First-principles data

We ran HSE06 ΔSCF on r2SCAN+rVV10 geometries on a C atom (in C3H9Si; bonded to 3 H and Si; one of 3 alike) of the adsorbed product of the step O-H* + SiMe3(NMe2) → O-SiMe3* + HNMe2 on low quartz SiO2(10-10) with 7.6 vicinal hydroxyls per nm² (coverage 0.76 × 10¹⁴ cm⁻²) (remark: not checked against measurements; the product may have lower forms) and found that its C 1s BE shift referenced to C attached to 3 H and one Si in TMSDMA vapor is -0.16 eV.
When a C atom (in C8H11O2Si; bonded to H and 2 C; one of 5 alike) of the adsorbed product of the step O-H* + SiPh(OMe)3 → O-SiPh(OMe)2* + MeOH on hydroxyl-covered monoclinic HfO2(-111) with OH densities of 2.3 nm⁻² (terminal) and 2.3 nm⁻² (bridging) (coverage 0.76 × 10¹⁴ cm⁻²) is calculated with HSE06 ΔSCF on r2SCAN+rVV10 geometries (remark: not checked against measurements; the product may have lower forms), the core-level C 1s binding-energy shift (relative to C bonded to H and 2 C in gaseous SiPh(OMe)3, a mean over 2 such atoms) is -0.56 eV.